DFT-PBEsol run on SrLa2TiO6 (R-3) finished: theoretical minimum direct energy gap = 3.255 eV